Computed values

r2SCAN on r2SCAN+rVV10 geometries gives a free-standing (110)-cut membrane of rutile-structured GeO2 (P42/mnm) comprising 6 cationic layers (2×1 cell, bare, doped with 2 N for O and 1 O vacancy per 36 Å² cell, dopants in the second cation layer) (remark: the same calculation in r2SCAN+rVV10 missed its lab check) an energy of segregation from the center of the slab (negative if exothermic) of -0.257 eV per N.
one-shot HSE06 on r2SCAN+rVV10 orbitals and geometries gives a free-standing (110)-cut membrane of rutile-structured TiO2 (P42/mnm) comprising 6 cationic layers (2×1 cell, bare, doped with 2 N for O and 1 O vacancy per 38 Å² cell, dopants in the second cation layer) (remark: the same calculation in r2SCAN+rVV10 missed its lab check) an energy of segregation from the center of the slab (negative if exothermic) of -0.020 eV per N.